Computed values

[rev-vdW-DF2] Ru(CO)(acac) adsorbed on the (10-15) facet of Ru, acac: acetylacetonate: length of the Ru–C bond in the adsorbed state = 1.99 angstrom